strained cells' stresses (r2SCAN) gives tetragonal magnesium germanium diphosphide [I-42d] (temperature: 300, bands: hse06, carriers: holes, doping: 19) a longitudinal modulus, as AMSET was given it of 118 GPa. strained cells' stresses (r2SCAN+U+rVV10) gives triclinic CuPbAsO4 [P-1] a longitudinal modulus, as AMSET was given it of 69 GPa.